Calculated properties

At the DFT-r2SCAN level, Ba3Ge2Si2 (Immm) (under an applied pressure of 3 GPa) shows an average volume per atom of 27.5 Å³ per atom. At the AM05 level, K2CdSiTe4 (I-42m) (I-42m site ordering, fraction of unlike pairs = 33%) (remark: doubtful: it includes the strain energy of another functional's geometry) shows an enthalpy of formation of -0.51 eV atom⁻¹.